NiSb (Cmcm, No. 63) by PW91 => DOS within ~0.4 eV of E_F 0.593 states/eV per atom
Rh2Sn (Pnma, No. 62), +1% [010] uniaxial strain by r²SCAN => DOS within ~0.4 eV of E_F 0.707 states/eV per atom, E_strained − E_unstrained 0.506 meV/atom, uniaxial normal stress (compression negative) 1.053 GPa
TaNb2CuAl7 (Cm) by GGA-PBEsol (remark: doubtful: the average over energy may be far from the value at the Fermi level itself, and can even change the other way) => DOS within ~0.4 eV of E_F 0.402 states/eV per atom
ZrOs2 (P63/mmc) by GGA-PBE => DOS within ~0.4 eV of E_F 0.921 states/eV per atom
HfV3O8 (P2/m, No. 10) by GGA-PBEsol => DOS within ~0.4 eV of E_F 0.502 states/eV per atom, degree of spin polarisation around E_F 93.39 %, largest local spin magnetic moment μ_spin 1.192 Bohr magnetons
CoNi3Si2 (Pmc21, No. 26) by GGA-PBEsol => DOS within ~0.4 eV of E_F 0.528 states/eV per atom
MnS2 (Pnma, No. 62) by GGA-PBEsol => DOS within ~0.4 eV of E_F 0.479 states/eV per atom, largest local spin magnetic moment μ_spin 2.184 Bohr magnetons; vs measured: MnS2 (pyrite, Pa-3): ordered moment 5 μB (for Mn)
MoReS2Te2 (Imm2, No. 44), biaxially strained by +1% in the (001) plane by GGA-PBE (remark: doubtful) => DOS within ~0.4 eV of E_F 0.396 states/eV per atom
Ge4TeS3Se4 (P3m1, No. 156), keeping the Pt4TeS3Se4 lattice by SCAN => DOS within ~0.4 eV of E_F 0.374 states/eV per atom
NbW3S3Se5 (Pm, No. 6), biaxially strained by +3.6% in the (001) plane by PBE+D3(BJ) => DOS within ~0.4 eV of E_F 0.237 states/eV per atom, E_strained − E_unstrained 34.65 meV/atom, average in-plane stress (σ_xx + σ_yy)/2 (tensile > 0) 7.646 GPa
TiMo2NbS8 (P3m1, No. 156) by vdW-DF-C09 => DOS within ~0.4 eV of E_F 0.283 states/eV per atom
Hf2Co12P7 (P-6, No. 174) by GGA-PBEsol => DOS within ~0.4 eV of E_F 0.752 states/eV per atom, largest local spin magnetic moment μ_spin 0.612 Bohr magnetons